NdPd2Ge (#62) by DFT-r2SCAN -> neodymium 5d density of states at the Fermi energy per eV per neodymium atom 0.54, palladium 4d density of states at the Fermi energy per eV per palladium atom 0.19, germanium 4s density of states at the Fermi energy per eV per germanium atom 0.019, germanium 4p density of states at the Fermi energy per eV per germanium atom 0.42
cubic MnInCr$_{4}$Se$_{8}$ (F-43m, no. 216) by DFT-r2SCAN -> manganese 3d density of states at the Fermi energy per eV per manganese atom 0.036, indium 5s density of states at the Fermi energy per eV per indium atom 0.29, indium 5p density of states at the Fermi energy per eV per indium atom 0.17, chromium 3d density of states at the Fermi energy per eV per chromium atom 0.73, selenium 4p density of states at the Fermi energy per eV per selenium atom 0.16